First-principles data

r²SCAN run on CaCu(CO3)2 (P-1) finished: computed smallest direct gap = 1.58 eV
HSE run on K3Nb3O6(BO3)2 (P31m) finished: computed smallest direct gap = 3.97 eV, bandgap calculated with spin–orbit coupling (SOC) = 3.92 eV
HSE run on V2(HPO4)3(PO4) (P1) finished: computed smallest direct gap = 2.34 eV
HSE run on CsKHgS2 (Cmme) finished: computed smallest direct gap = 3.23 eV, bandgap calculated with spin–orbit coupling (SOC) = 3.22 eV, computed smallest same-k valence-to-conduction gap with SOC = 3.22 eV
r²SCAN run on K3TcO2(CN)4 (P-1) finished: computed smallest direct gap = 2.59 eV
r²SCAN+rVV10 run on Cs3Ca2Br7 (I4/mmm) finished: computed smallest direct gap = 5.23 eV
HSE run on C7H10N2O2 (P-1) finished: computed smallest direct gap = 5.88 eV, bandgap calculated with spin–orbit coupling (SOC) = 5.86 eV
HSE run on LiHgOCl (Pmma) finished: computed smallest direct gap = 3.15 eV, bandgap calculated with spin–orbit coupling (SOC) = 3.11 eV, computed smallest same-k valence-to-conduction gap with SOC = 3.11 eV
HSE run on CaWO4 (Cmc21) finished: computed smallest direct gap = 4.01 eV, bandgap calculated with spin–orbit coupling (SOC) = 3.63 eV, computed smallest same-k valence-to-conduction gap with SOC = 3.93 eV
r²SCAN+rVV10 run on FrBiPo2 (R-3m) finished: computed smallest direct gap = 0.83 eV, bandgap calculated with spin–orbit coupling (SOC) = 0.00 eV
HSE run on CsAcGeS4 (P21/m) finished: computed smallest direct gap = 3.65 eV, bandgap calculated with spin–orbit coupling (SOC) = 3.50 eV, computed smallest same-k valence-to-conduction gap with SOC = 3.64 eV
HSE run on CaBePF (P4/nmm) finished: computed smallest direct gap = 2.04 eV, bandgap calculated with spin–orbit coupling (SOC) = 2.02 eV